Computed values

- Na3H2I, (100) thin film, ~9 Å thick, indexed on the ordered crystal's axes, outermost Na replaced by Ag: HISS VBM depth below vacuum 6.24 eV
- Ge2SeTe (space group Pmc21), sheet, 3 layers: r2SCAN+rVV10 (remark: doubtful: the cells may differ in a second way, such as a distortion that only some of them made, so their differences needn't come from the stated change) VBM depth below vacuum 4.07 eV
- (1 0 0)-oriented ordered In0.6Ga0.4P surface (space group I-4m2), d_slab = 8.0 Å: v2-sregTM VBM depth below vacuum 5.32 eV
- MgSnO3 (magnesium tin oxide) (space group R3c), (11-20) surface plane, d_slab = 10.5 Å: DFT (LDA) VBM depth below vacuum 6.85 eV
- H2Cd2O3 (space group P-3m1), 2D form, 1 layer thick: DFT (LDA) VBM depth below vacuum 4.02 eV
- (1 0 0)-oriented In4GaNAs4 surface (space group I-4), d_slab = 18.2 Å: DFT-PBEsol VBM depth below vacuum 4.85 eV
- Mg2Ga2S5 (space group P-3m1), sheet, 1 layer: r2SCAN+rVV10 VBM depth below vacuum 5.74 eV
- ScNbO4 (scandium niobium oxide) (space group C2/m), (1 1 0) surface plane, d_slab = 7.4 Å: MS-B86bl VBM depth below vacuum 6.88 eV
- (0 1 0)-oriented Hg3Se2Te surface (space group Cc), d_slab = 13.3 Å: DFT-HSE06 VBM depth below vacuum 5.52 eV
- CrSCl (space group P3m1), sheet, 3 layers: rVV10 (remark: doubtful) VBM depth below vacuum 6.44 eV
- NaNdSe2 (sodium neodymium selenide) (space group R-3m), (11-20) surface plane, d_slab = 6.3 Å: DFT-PBEsol VBM depth below vacuum 4.04 eV
- Cd5Se2Te3 (space group Imm2), (100) surface, 6.7 Å film: DFT-HSE06 VBM depth below vacuum 5.89 eV